Q: What does transition-state theory on r2SCAN+rVV10 give for the reaction Mo(CO)6 → Mo(CO)5* + CO* at a full inhibitor layer of acetic acid (bound by AcOH → C2H3O2* + ½ H2; 5.6 per nm²) on bare TiN(100) (1.78 nm² cell, gas at 10 Pa) (remark: not checked against measurements; with estimated vibrations)?
A: The log10 of the pre-exponential factor for the reaction from the adsorbed state in s⁻¹ at 250 °C is 10.6 and the decadic logarithm of the rate coefficient in s⁻¹ for reaction out of the adsorbed state at 250 °C is -4.6.

Q: What does transition-state theory on r2SCAN+rVV10 give for the reaction [C2H3O2]* + HfCp(OMe)3 → OMe* + [C2H3O2]Hf(C5H5)(OMe)2* (HfCp(OMe)3 = (cyclopentadienyl)trimethoxohafnium) at a full inhibitor layer of acetic acid (bound by AcOH → C2H3O2* + ½ H2; 6.7 per nm²), less one molecule per cell, on bare Cu(111) (1.48 nm² cell, gas at 10 Pa) (remark: not checked against measurements; with estimated vibrations)?
A: The log10 of the pre-exponential factor for the reaction from the adsorbed state in s⁻¹ at 250 °C is 10.5 and the decadic logarithm of the rate coefficient in s⁻¹ for reaction out of the adsorbed state at 250 °C is 0.7.

Task: estimate the transition-state theory on r2SCAN+rVV10 result for the reaction RuO4 → RuO3* + O* at a full inhibitor layer of 1-hexyne (bound by BuCCH → C6H9* + ½ H2; 6.3 per nm²) on bare Ru(0001) (1.57 nm² cell, gas at 10 Pa) (remark: not checked against measurements; a higher saddle may lie on the way; from a constrained structure, not a true saddle; the adsorbed precursor is ionized, so this holds only at about one per cell; the top may be a constrained point on the way into the layer; the top of the way in, as none of the reaction's own was located; with estimated vibrations).
Answer: log10 of the pre-exponential factor for the reaction from the adsorbed state in s⁻¹ at 250 °C 12.1 and decadic logarithm of the rate coefficient in s⁻¹ for reaction out of the adsorbed state at 250 °C -14.6

Task: estimate the transition-state theory on r2SCAN+rVV10 result for the reaction [C8H20NSi]* + HfCl4 → Cl* + [C8H20NSi]HfCl3* at a full inhibitor layer of butyl(dimethylamino)dimethylsilane (bound by SiMe2(nBu)(NMe2) → SiC8H20N* + ½ H2; 2.0 per nm²), less one molecule per cell, on W (110), bare (cell footprint 1.48 nm², gas pressure set to 10 Pa) (remark: not checked against measurements; from a constrained structure, not a true saddle; with estimated vibrations).
Answer: log10 of the pre-exponential factor for the reaction from the adsorbed state in s⁻¹ at 250 °C 11.3

Q: What does transition-state theory on r2SCAN+rVV10 give for the reaction MoCl5 → MoCl4* + Cl* at a full inhibitor layer of butanethiol (bound by BuSH → C4H9S* + ½ H2; 5.0 per nm²) on O-precovered Mo(110) (θ = 0.5 ML, threefold hollows, 2×1 structure) (cell footprint 1.82 nm², gas pressure set to 10 Pa) (remark: not checked against measurements; each molecule is taken to wait as the bound ion; from a constrained structure, not a true saddle; the adsorbed precursor is ionized, so this holds only at about one per cell; with estimated vibrations)?
A: The log10 of the pre-exponential factor for the reaction from the adsorbed state in s⁻¹ at 400 °C is 12.3 and the decadic logarithm of the rate coefficient in s⁻¹ for reaction out of the adsorbed state at 400 °C is -6.9.

Task: estimate the transition-state theory on r2SCAN+rVV10 result for the reaction O-[C3H9Si]* + GaCl3 → O-GaCl2* + [C3H9Si]Cl at a full inhibitor layer of (dimethylamino)trimethylsilane (bound by SiMe3(NMe2) + H* → SiC3H9* + C2H7N; 2.5 per nm²) on OH-terminated amorphous HfO2 (6.7 OH nm⁻²) (cell footprint 1.19 nm², gas pressure set to 10 Pa) (remark: not checked against measurements; one patch of a glass that a learned potential made; with estimated vibrations).
Answer: log10 of the pre-exponential factor for the reaction from the adsorbed state in s⁻¹ at 250 °C 13.1 and decadic logarithm of the rate coefficient in s⁻¹ for reaction out of the adsorbed state at 250 °C -5.9